Simulation summary

Calculations on oxygen-site nitrogen in ZrO₂ (zirconium oxide) (#164) (16.7% N substitution) with AM05 yield a net spin moment of the cell of 1 μB and a largest spin moment on one atom of 0.611 μB.
With r2SCAN meta-GGA, we obtain for a (110)-oriented surface of MnNiAlSi (manganese nickel aluminum silicide) (#216) (4.0 Å thick film) a magnetic moment of 0.85 μB/atom.